Computed values

Formula & Case & Functional & Remark & Result \\
\hline
fluorosilicate glass (SiOF) with 7 atomic percent fluorine (model composition Si$_{36}$F$_8$O$_{68}$) & reaction Si-F + HF → Si-F + HF of one molecule with one Si-F bond, at one 1.58 Å bond picked for a low transition state, with the attacked Si bonded to F at 1.58, O at 1.60, O at 1.61 and O at 1.61 Å, and the leaving F to Si at 1.58 Å, the 1st of 2 such & PBE0-D3(BJ) on r²SCAN+rVV10 geometries & barely checked against measurements; the glass is a bond-switching model; probably about 0.2 eV too low, to judge by coupled cluster on molecules & transition state energy E$_{TS}$ (referenced to the free gas and pristine glass) 1.17 eV; activation energy E$_a$ from the lowest-energy pre-reaction state at the bond 1.50 eV \\
clean Ru(0001) surface & reaction [C2H3N3]* + Ru(tmm)(CO)3 → [C2H3N3]Ru(tmm)(CO)2* + CO (Ru(tmm)(CO)3 = tricarbonyl(trimethylenemethane)ruthenium) at a full inhibitor layer of 1,2,4-triazole (bound by triazole → C2H3N3*; 3.8 per nm²), less one molecule per cell,, 1.57 nm² cell & rev-vdW-DF2//r²SCAN+rVV10 & not checked against measurements; the top may be a constrained point on the way into the layer & TS energy relative to separated reactants -0.21 eV \\
Zr$_2$Al$_2$O$_7$ in non-crystalline form & reaction Al-O + NH3 → Al-NH2 + H-O of one molecule with one Al-O bond, mean over 3 typical bonds & r²SCAN+rVV10 & barely checked against measurements; a learned potential made the glass; probably about 0.2 eV too low, to judge by coupled cluster on molecules; the search is unsure in glasses with a metal; at some sites the attacked bond doesn't fully break; at some sites it includes a lasting rearrangement of the glass & transition state energy E$_{TS}$ (referenced to the free gas and pristine glass) 2.52 eV \\
clean W(110) surface & reaction Hf(NMe2)4 → C8H23HfN4* + H* (by C-H scission; Hf(NMe2)4 = tetrakis(dimethylamido)hafnium) at a full inhibitor layer of hexamethyldisilazane (bound by SiMe3(NHSiMe3) → Si2C6H18N* + ½ H2; 2.0 per nm²), 1.48 nm² cell & optB88-vdW//r²SCAN+rVV10 & not checked against measurements; an unconfirmed saddle; the inhibitors move aside, over an unknown barrier & TS energy relative to separated reactants 0.44 eV; surface reaction barrier starting from the adsorbed state 1.23 eV; TS energy on the inhibited surface relative to that on the uninhibited surface, each at its best site 3.36 eV \\
hydroxylated rutile SnO2(110), with 4.7 terminal OH and 4.7 bridging OH per nm² & reaction O-H* + HfCl4 → O-HfCl3* + HCl (first ligand exchange), 1.29 nm² cell & HSE06-D3(BJ)//r²SCAN+rVV10 & r2SCAN+rVV10 missed its lab check on barriers; a higher saddle may lie on the way; sensitive to the slab's thickness & transition state energy with respect to the isolated reactants -1.27 eV; E$_b$,rev referenced to the adsorbed products 0.15 eV \\
amorphous SiCN:H with a hydrogen content of 39 at.% (simulation cell Si$_{36}$N$_{22}$C$_{28}$H$_{54}$) & reaction Si-H + CH3OH → Si-OCH3 + H2 of one molecule with one Si-H bond, lowest found in a search over such bonds & rev-vdW-DF2 on r²SCAN+rVV10 geometries & barely checked against measurements; the glass is a bond-switching model; probably about 0.2 eV too low, to judge by coupled cluster on molecules & transition state energy E$_{TS}$ (referenced to the free gas and pristine glass) 0.89 eV \\
amorphous Ta$_2$O$_5$ surface with an OH density of 4.7 nm⁻² & reaction [C2H3O2]H* + HfCl4 → [C2H3O2]HfCl3* + HCl at a full inhibitor layer of acetic acid (bound by AcOH + OH* → C2H3O2* + H2O; 3.9 per nm²), 1.27 nm² cell & optB88-vdW//r²SCAN+rVV10 & not checked against measurements; an unconfirmed saddle; one patch of a glass that a learned potential made; the slab has a lower form & TS energy relative to separated reactants -0.48 eV; surface reaction barrier starting from the adsorbed state 1.33 eV \\
bare Mo(110) & reaction [CHO2]* + Mo(CO)6 → [CHO2]Mo(CO)5* + CO at a full inhibitor layer of HCOOH (bound by HCOOH → CHO2* + ½ H2; 7.2 per nm²), less one molecule per cell,, 1.54 nm² cell & optB88-vdW//r²SCAN+rVV10 & not checked against measurements & TS energy relative to separated reactants 0.82 eV; surface reaction barrier starting from the adsorbed state 1.73 eV; energy of the adsorbed products relative to the separated reactants -0.67 eV; E(separated products) − E(separated reactants) 0.88 eV \\
amorphous SiO$_2$ surface with an OH density of 4.1 nm⁻² & reaction [C7H17NO2Si]H* + Hf(NMe2)4 → [C7H17NO2Si]Hf(NMe2)3* + HNMe2 (Hf(NMe2)4 = tetrakis(dimethylamido)hafnium) at a full inhibitor layer of (3-aminopropyl)triethoxysilane (bound by APTES + H* → SiC7H18NO2* + C2H6O; 1.4 per nm²), 1.45 nm² cell & optB88-vdW//r²SCAN+rVV10 & not checked against measurements; a higher saddle may lie on the way; one patch of a glass that a learned potential made; the slab has a lower form & TS energy relative to separated reactants -0.47 eV; surface reaction barrier starting from the adsorbed state 0.50 eV \\
disordered RuO2 layer on Ru(0001), with 3.8 OH per nm² (a model of ruthenium's native oxide) & reaction HfCl4 → HfCl3* + Cl* at a full inhibitor layer of (dimethylamino)trimethylsilane (bound by SiMe3(NMe2) + H* → SiC3H9* + C2H7N; 2.5 per nm²), less one molecule per cell,, 1.57 nm² cell & rev-vdW-DF2//r²SCAN+rVV10 & not checked against measurements; its electronic state is in doubt; one patch of a glass that a learned potential made & TS energy relative to separated reactants -0.65 eV; surface reaction barrier starting from the adsorbed state 1.48 eV; TS energy on the inhibited surface relative to that on the uninhibited surface, each at its best site 1.00 eV; energy of the adsorbed products relative to the separated reactants -1.64 eV \\
bare Cu(111) & reaction [C6H4N3]* + Hf(NMe2)4 → NMe2* + [C6H4N3]Hf(NMe2)3* (Hf(NMe2)4 = tetrakis(dimethylamido)hafnium) at a full inhibitor layer of benzotriazole (bound by benzotriazole → C6H4N3* + ½ H2; 4.7 per nm²), 1.48 nm² cell & r²SCAN+rVV10 & not checked against measurements; a structure isn't fully relaxed; from a constrained structure, not a true saddle & TS energy relative to separated reactants 4.48 eV; surface reaction barrier starting from the adsorbed state 5.18 eV \\
TiN (100), bare & reaction Mo(PhEt)2 → Mo(PhEt)* + PhEt* (Mo(PhEt)2 = bis(ethylbenzene)molybdenum) at a full inhibitor layer of bis(dimethylamino)dimethylsilane (bound by SiMe2(NMe2)2 → SiC4H12N* + C2H6N*; 1.1 per nm²), 1.78 nm² cell & r²SCAN+rVV10 & not checked against measurements; a structure isn't fully relaxed; from a constrained structure, not a true saddle & TS energy relative to separated reactants 3.73 eV; TS energy on the inhibited surface relative to that on the uninhibited surface, each at its best site 3.75 eV \\
amorphous HfO$_2$ surface with an OH density of 6.7 nm⁻² & reaction O-H* + HfCp(NMe2)3 → O-Hf(C5H5)(NMe2)2* + HNMe2 (HfCp(NMe2)3 = (cyclopentadienyl)tris(dimethylamido)hafnium) at a full inhibitor layer of hexafluoroacetylacetone (enol) (bound by Hhfac + OH* → C5HO2F6* + H2O; 2.5 per nm²), 1.19 nm² cell & optB88-vdW//r²SCAN+rVV10 & not checked against measurements; from a constrained structure, not a true saddle; one patch of a glass that a learned potential made & TS energy relative to separated reactants 3.84 eV; surface reaction barrier starting from the adsorbed state 4.83 eV; TS energy on the inhibited surface relative to that on the uninhibited surface, each at its best site 5.58 eV \\
amorphous Si3N4 with 4.3 NH2 and 4.3 NH per nm² & reaction N-H* + Hf(NMe2)4 → N-Hf(NMe2)3* + HNMe2 (Hf(NMe2)4 = tetrakis(dimethylamido)hafnium) at a full inhibitor layer of CF3COOH (bound by CF3COOH + NH2* → C2O2F3* + NH3; 3.4 per nm²), less one molecule per cell,, 1.16 nm² cell & rev-vdW-DF2//r²SCAN+rVV10 & not checked against measurements; its edge-sharing tetrahedra may be unusually reactive; one patch of a glass that a learned potential made; the slab has a lower form & TS energy relative to separated reactants 0.20 eV; surface reaction barrier starting from the adsorbed state 0.86 eV; TS energy on the inhibited surface relative to that on the uninhibited surface, each at its best site 0.83 eV; energy of the adsorbed products relative to the separated reactants -0.01 eV; E(separated products) − E(separated reactants) 0.14 eV \\
phosphorus-doped oxide (PSG) with 1 P per 8 Si (Si$_{32}$P$_4$O$_{74}$ cell) & reaction P-O + HF → P-F + H-O of one molecule with one P-O bond, at one 1.58 Å bond picked for a low transition state, with the attacked P bonded to 4 O, and the leaving O to 1 P and 1 Si at an angle of 137° to the bond & rev-vdW-DF2 on r²SCAN+rVV10 geometries & barely checked against measurements; the glass is a bond-switching model; other bonds change too; probably about 0.2 eV too low, to judge by coupled cluster on molecules; the highest of 2 saddles; the H passes by way of another atom; a higher saddle may lie on the way & transition state energy E$_{TS}$ (referenced to the free gas and pristine glass) 0.59 eV; activation energy E$_a$ from the lowest-energy pre-reaction state at the bond 1.25 eV \\
bare WC(0001), ending in W & reaction MoCl5 → MoCl4* + Cl* at a full inhibitor layer of aniline (bound by aniline → C6H6N* + ½ H2; 3.4 per nm²), 0.88 nm² cell & rev-vdW-DF2//r²SCAN+rVV10 & not checked against measurements; from a constrained structure, not a true saddle; the top may be a constrained point on the way into the layer & TS energy relative to separated reactants -1.15 eV \\
Al$_2$O$_3$ in non-crystalline form & reaction Al-O + H2O → Al-OH + H-O of one molecule with one Al-O bond, at one 1.72 Å bond picked for a low transition state, with the attacked Al bonded to 4 O, and the leaving O to 3 Al at angles of 127° and 148° to the bond & r²SCAN on r²SCAN+rVV10 geometries & barely checked against measurements; a learned potential made the glass; other bonds change too; probably about 0.2 eV too low, to judge by coupled cluster on molecules; the search is unsure in glasses with a metal; the attacked bond doesn't fully break; includes a lasting rearrangement of the glass; a higher saddle may lie on the way & transition state energy E$_{TS}$ (referenced to the free gas and pristine glass) -0.18 eV \\
hydroxylated monoclinic ZrO2(-111), with 4.5 bridging OH per nm² & reaction O-H* + HfCl4 → O-HfCl3* + HCl at a full inhibitor layer of (dimethylamino)trimethylsilane (bound by SiMe3(NMe2) + H* → SiC3H9* + C2H7N; 3.0 per nm²), less one molecule per cell,, 1.33 nm² cell & HSE06-D3(BJ)//r²SCAN+rVV10 & not checked against measurements & TS energy relative to separated reactants -1.77 eV; surface reaction barrier starting from the adsorbed state 0.79 eV; TS energy on the inhibited surface relative to that on the uninhibited surface, each at its best site 1.04 eV; energy of the adsorbed products relative to the separated reactants -2.21 eV; E(separated products) − E(separated reactants) -1.88 eV \\
amorphous MoO$_3$, OH coverage 4.1 nm⁻² (native MoOx model) & reaction O-H* + Hf(NMe2)4 → O-Hf(NMe2)3* + HNMe2 (Hf(NMe2)4 = tetrakis(dimethylamido)hafnium) at a full inhibitor layer of (dimethylamino)trimethylsilane (bound by SiMe3(NMe2) + H* → SiC3H9* + C2H7N; 2.7 per nm²), less one molecule per cell,, 1.46 nm² cell & r²SCAN+rVV10 & not checked against measurements; from a constrained structure, not a true saddle; one patch of a glass that a learned potential made; the true top may be higher & TS energy relative to separated reactants -0.95 eV; surface reaction barrier starting from the adsorbed state 0.60 eV \\
non-crystalline SiOₓ of composition x = 1.75 (Si$_{40}$O$_{70}$ cell) & reaction Si-Si + HF → Si-F + H-Si of one molecule with one Si-Si bond, at one 2.29 Å bond picked for a low transition state, with the attacked Si bonded to 3 O and 1 Si, and the leaving Si to 3 O and 1 Si at angles of 100°, 109° and 120° to the bond & rev-vdW-DF2 on r²SCAN+rVV10 geometries & barely checked against measurements; the glass is a bond-switching model; other bonds change too; probably about 0.2 eV too low, to judge by coupled cluster on molecules & transition state energy E$_{TS}$ (referenced to the free gas and pristine glass) 1.26 eV; activation energy E$_a$ from the lowest-energy pre-reaction state at the bond 0.99 eV \\
amorphous SiO2 with one OH group to six Si (modelled as Si36O75H6) & reaction Si-OH + HF → Si-F + H2O of one molecule with one Si-OH bond, at one 1.61 Å bond picked as typical, with the attacked Si bonded to 4 O, and the leaving O to 1 H and 1 Si at an angle of 124° to the bond & r²SCAN on r²SCAN+rVV10 geometries & barely checked against measurements; the glass is a bond-switching model; probably about 0.2 eV too low, to judge by coupled cluster on molecules; the highest of 2 saddles & transition state energy E$_{TS}$ (referenced to the free gas and pristine glass) 0.68 eV; activation energy E$_a$ from the lowest-energy pre-reaction state at the bond 1.21 eV \\
clean Co(0001) surface & reaction [C5H7O2]* + HfCl4 → Cl* + [C5H7O2]HfCl3* at a full inhibitor layer of acetylacetone (enol) (bound by Hacac → C5H7O2* + ½ H2; 2.7 per nm²), 1.47 nm² cell & optB88-vdW//r²SCAN+rVV10 & not checked against measurements; from a constrained structure, not a true saddle & TS energy relative to separated reactants -0.88 eV \\